First-principles data

compound  symmetry  system  theory  remark  result
Ge dangling bond with three Ge back-bonds in the near-interface region of Ge(001) covered by GeO₂  -  1.5 Å into the Ge from interface 2, total charge 0, reaction: Ge• + H2 → Ge-H + H  HISS  one path at one site in one model; not checked against measurements  reaction energy from isolated reactants to isolated products 1.58 eV
extra H₂O molecule, whole or dissociated into two OH groups, in amorphous In-Zn oxide (In:Zn = 2:1)  -  E_F at the CBM, relative to gas-phase H2O  DD-PBE0  a learned potential made the glass; not checked against measurements, and a related check on crystals missed; without dispersion  spread (standard deviation) of the formation energy across near-void sites, charge state 0, dissociated into two hydroxyls 0.52 eV; std. dev. of E_form over void-side sites for the whole molecule at q = 0 0.31 eV
reaction Ru(EtCp)* → Ru(cyclo[C(CHCH3)CHCHCHCH])* + H* on Ru(0001)  -  -  harmonic transition-state theory on RPBE//rev-vdW-DF2  an adsorbate's ring lies on the surface, and has nearly left its metal  log10 of the reverse rate constant in s⁻¹ at 300 °C, per site at unit coverages 11.4
reaction Rh(acac)(CO)2(g) + 2 O3(g) → Rh(s) + 3 CO2(g) + 4 CO(g) + 7/2 H2(g)  -  acac: acetylacetonate  ωB97M(2) with measured sublimation enthalpies  the same calculation in ωB97M-V missed its lab check  change in enthalpy on reaction, ΔH, at 298 K -13.37 eV
gaseous PbF3  -  name: lead trifluoride  binary-encounter-Bethe (BEB) theory on G0W0 levels//ωB97X-D3(BJ)  not checked against measurements; too low, as an outer core shell is left out  electron-impact ionization rate constant (Maxwellian EEDF, T_e = 2 eV) 4.1e-17 m³/s; electron-impact ionization rate constant (Maxwellian EEDF, T_e = 3 eV) 5.5e-16 m³/s; electron-impact ionization rate constant (Maxwellian EEDF, T_e = 5 eV) 5.3e-15 m³/s; electron-impact ionization rate constant (Maxwellian EEDF, T_e = 10 eV) 3.6e-14 m³/s
wurtzite gallium nitride  -  Fᵢ–Ca_Ga center, charge -1, spin 1/2, about C1 symmetry, nucleus: N with 4 Ga at 1.94 to 1.96 Å, 2.72 Å from the atom with the most spin  DD-PBE0 on HSE06 geometries  the sign means little, as η is near 1  e²Qq/h (¹⁴N) -0.24 MHz
Ruddlesden-Popper Sr5Ti4O13 with 2 Ca for Sr in 2 formula units  -  lowest arrangement found, stress-free, space group Cc, the ideal Ruddlesden-Popper cell's axes a ≤ b  DFT (PBEsol)  not checked against measurements; includes local shifts around the defects  average polar displacement of Ti along a 0.027 Å; average polar displacement of Ti along b 0.027 Å; site-averaged Ti polar displacement δ_c 0.004 Å
Ge(110) surface with its remaining dangling bonds terminated by H  -  reaction I* + H* → HI(g) (recombinative desorption) at two top atoms that face each other across a trough (Ge-I and Sn-H), 1.36 nm² surface cell  rev-vdW-DF2//r2SCAN+rVV10  not checked against measurements  net reaction energy to the desorbed, separated products 1.84 eV
h-boron nitride  -  C_B defect, μ_tot(q = +1) = 0 μB, μ_tot(q = 0) = 1 μB  DD-r2SCAN  such values missed their lab check  vertical PL energy, conduction band electron captured by the defect at q = +1 2.07 eV; vertical photoionisation energy for electron release from charge state 0 3.35 eV; vertical emission energy for radiative hole capture at charge state 0 3.39 eV; E_opt (vertical), hole photoionization to the valence band from charge +1 4.67 eV
reaction [Co(C₂H₇NO)(H₂O)₄]³⁺ + C₂H₇NO ⇌ [Co(C₂H₇NO)₂(H₂O)₂]³⁺ + 2 H₂O in aqueous solution  -  ligand, in any protonation state: ethanolamine  PBE0-D3(BJ)/SMD//B3LYP-D4 with no outer waters  the same calculation in ωB97M-V/SMD missed its lab check; the method's mean absolute error on like measurements is 10.0 log units  log10 of the association constant at 25 °C 15.8
the aqueous half-reaction [Cu(C6H15NO3)(H2O)]²⁺ + e⁻ ⇌ [Cu(C6H15NO3)(H2O)]⁺  -  ligand, in any protonation state: triethanolamine  PBE0-D3(BJ)/SMD//B3LYP-D4 with no outer waters and a literature proton hydration energy  the same calculation in ωB97M-V/SMD missed its lab check; the method's mean absolute error on like measurements is 0.38 V; a structure keeps a stray imaginary mode  standard electrode potential vs SHE 0.14 V
4H-silicon carbide  -  Fᵢ–Be_Si center, 4H polytype, charge 0, spin 1/2, on the hexagonal site of Si, about Cs symmetry, nucleus: Si with 4 C at 1.85 to 1.91 Å, 1.85 Å from the atom with the most spin, mean of 2 alike  r2SCAN on HSE06 geometries  -  local spin population from Voronoi analysis 0.001 electrons
amorphous Y₂O₃ network  -  one triplet O2 molecule, at one supercell's bottleneck, with a closest O–O contact of 2.12 Å and its centre 1.78 Å from the nearest atom of the empty host  r2SCAN+rVV10  not checked against measurements; a learned potential made the glass; bonds of the glass change; the search can miss sites where the gas takes an electron or reacts; for the intact gas, which may also react with the glass; the gas reacts beyond the saddle; the gas is partly an ion, which semilocal DFT favours; some of the gas's spin passes to the glass; a lower path may be missing; counted from a lower form of the glass; the top is approximate, as no saddle converged  diffusion barrier (highest point on the lowest-barrier path through the glass, relative to the lowest-energy site) 2.83 eV
a-InGaZnO (In:Ga:Zn = 3:2:1)  -  O atom (bonded to 3 In and 1 Zn; 2.55 Å from the defect) at an O vacancy holding two H (charge 0; as two H on metals; the missing O was bonded to 2 In and 1 Ga; nearest metals Ga at 2.0 Å, In at 2.0 Å, In at 2.2 Å, Ga at 3.2 Å and Ga at 3.4 Å)  r2SCAN meta-GGA  not checked against measurements; a learned potential made the glass; with the core hole its sign may differ  O 1s binding energy shift in the initial-state approximation, relative to the O mean in the pristine film -0.26 eV; change in the atom's initial-state O 1s binding energy on introducing the defect 0.00 eV
one additional C atom incorporated in an amorphous MoN matrix  -  in one cell, at the highest saddle of the easiest endless path, with nearby atoms N 1.95, N 1.97, Mo 2.01, Mo 2.10, Mo 2.15 Å away, without zero-point energy  RPBE on rescaled r2SCAN geometries  not checked against measurements; a most stable site has a host atom moved to another place, and a lower one may have been missed; for H in metallic glasses such barriers are mostly above the measured ones; a learned potential made the glass  diffusion activation energy E_D 3.24 eV
As vacancy near the pseudomorphic In₀.₅Ga₀.₅P/GaAs(001) interface  -  2.1 Å deep in GaAs, measured from interface 1, 4-fold coordinated by Ga  r2SCAN meta-GGA  one site in one model; shallow levels aren't counted; the defect moves or rebonds away from this site  thermodynamically stable charge state for E_F at the GaAs valence band maximum 1 e; stable charge state for the Fermi level at the GaAs conduction band minimum -3 e
parallel bilayer of GaSe-type AlSe on GaSe in AbbA AbbA stacking  -  stacking order: bottom → top, anions: uppercase, in-plane lattices: strained to match  DFT-LDA  not checked against measurements  ΔE_stack w.r.t. AbbA BccB 53.15 meV per unit cell; d_int (distance between the layers' facing atomic planes) 3.834 Å; electrostatic potential difference (vacuum above minus vacuum below) 15.8 mV
amorphous Ga-Zn-O with Ga:Zn = 1:5  -  Ga atom (neighbours O at 1.84, 1.84 and 1.86 Å; H at 1.58 Å; nearest metal Zn at 2.84 Å; 1.58 Å from the defect) at an O vacancy holding two H (charge 0; as two H on metals; the missing O was bonded to 1 Ga and 3 Zn; nearest metals Zn at 1.6 Å, Ga at 2.0 Å, Zn at 2.2 Å, Zn at 2.3 Å and Ga at 3.3 Å)  r2SCAN ΔSCF  not checked against measurements; a learned potential made the glass  Ga 2p XPS binding energy shift vs. the mean over Ga atoms in the defect-free film 0.18 eV
hexagonal La2O3  P-3m1  Si on La's site next to Y on La's site, charge 0, spin 1/2, about Cs symmetry, nucleus: La with 7 O at 2.35 to 2.75 Å, 6.64 Å from the atom with the most spin, mean of 2 alike  r2SCAN on HSE06 geometries  this charge is never the stable one  local spin population from Voronoi analysis 0.004 electrons
low-density a-InGaZnO₄ (ρ = 4.75 g/cm³)  -  H atom (nearest O at 0.973 and 2.36 Å; its O has Ga at 2.07 Å (which has 5 O), Zn at 2.15 Å (4 O), In at 2.32 Å (5 O)) at interstitial H (charge 0; as a hydroxyl; nearest metals Ga at 2.4 Å, Zn at 2.6 Å, In at 2.7 Å, Ga at 3.2 Å and Zn at 3.2 Å)  r2SCAN meta-GGA  a learned potential made the glass; it may ionize in a larger cell  atomic s spin population ρ_s in the PAW sphere 0.000 electrons
hydrogenated amorphous SiCN with 21 atomic percent hydrogen (simulated as Si₄₆N₃₂C₂₆H₂₈)  -  one Kr atom, at one cell's bottleneck, in a ring of 10 Si, 7 C and 3 N atoms, centred 1.73 Å from the nearest atom of the undisturbed glass, closest contact Kr to H 2.34 Å, at the transition state  r2SCAN+rVV10  the glass is a bond-switching model  krypton partial charge from Bader analysis 0.00 e; maximum displacement d_max of any glass atom 0.84 Å; host strain energy 0.68 eV
otherwise adsorbate-free GaAs(110) surface  -  reaction Al(CH3)2* → AlCH3* + CH3* (decomposition of an adsorbed fragment; the group's CH3 moves to a surface Ga atom that is bonded to its site, and its Al atom bonds to a surface As atom that is two bonds from its site) at two bonded surface atoms (Ga-CH3 and As-Al(CH3)2), 1.35 nm² surface cell  RPBE//r2SCAN+rVV10  not checked against measurements; the initial surface has a lower form; the surface rearranged as it relaxed  reaction energy 0.23 eV; E_rxn to the product, at the best site located 0.19 eV
a-InGaZnO (In:Ga:Zn = 2:3:1)  -  In atom (bonded to 5 O; to 6 O without the defect; 2.49 Å from the defect) at an O vacancy (charge 0; the missing O was bonded to 2 In and 1 Ga; nearest metals Ga at 1.5 Å, In at 2.4 Å, In at 2.5 Å, Zn at 2.9 Å and Ga at 2.9 Å)  LAK on r2SCAN geometries  such values missed their lab check, which had only other elements; a learned potential made the glass  ¹¹⁵In quadrupolar coupling constant C_Q 143 MHz
tantalum nitride (Ta₄N₃)  I4/mmm, tetragonal  In_Ta defect, defect rock-salt structure with ordered vacancies, lowest of the crystallographically distinct sites  optB86b-vdW on r2SCAN geometries  not checked against measurements  defect formation energy of dissolved In, chemical potentials fixed by bulk In and bulk Ta 3.60 eV